Calculated properties

We ran r2SCAN on GeLi$_{2}$O$_{3}$ (C2/m) and found that its energy separation ΔE to the next valence band is 0.06 eV.

We ran r2SCAN on Al2TeO6 (P42/mnm) and found that its energy separation ΔE to the next valence band is 0.50 eV.

When Se$_{2}$Te (C2) is calculated with r²SCAN+rVV10, the energy separation ΔE to the next valence band is 0.02 eV.

We ran r²SCAN+rVV10 on Cd$_{2}$HgSe$_{3}$ (Cc) and found that its energy separation ΔE to the next valence band is 0.00 eV.